alpha-CaF$_{2}$, yttrium replacing calcium, charge +1, atom: Ca with 8 F at 2.33 to 2.42 Å, 3.9 Å from the defect / PBEsol ΔSCF on r²SCAN geometries (remark: such values missed their lab check, which had only other elements) / core-level Ca 2p binding-energy shift (relative to the perfect crystal) 0.51 eV